[r2SCAN] VW2B4 in Immm: net magnetization = 0.00 μB/atom
[r2SCAN] tetragonal BaRhGa in No. 129: net magnetization = 0.00 μB/atom
[r2SCAN+rVV10] tetragonal CuBeBr3 in No. 136: net magnetization = 0.00 μB/atom
[r2SCAN+rVV10] tetragonal thallium tetrachlorogallate in No. 121: net magnetization = 0.00 μB/atom